First-principles data

1. gas-phase ligand exchange between AlF3 and Zn(C2H5)2 to form Al(C2H5)F2 and Zn(C2H5)F: r²SCAN-D4//ωB97X-D3(BJ) (remark: not checked against measurements; the saddle lies below the separated products; part of the path wasn't followed, so the barrier may be higher) enthalpy of activation at 298 K measured from the separated reactants along the singlet path -99.2 kJ mol⁻¹
2. Σ21 (4-21)[11-2] symmetric tilt grain boundary in rock-salt TiN: LAK + Landauer transport (remark: the same calculation in r2SCAN missed its lab check on pure metals' clean boundaries) resistance-area product 1.75 fΩ m², average reflection probability R 68.7 %, Landauer conductance per unit area 0.3918 ×10¹⁵ S/m²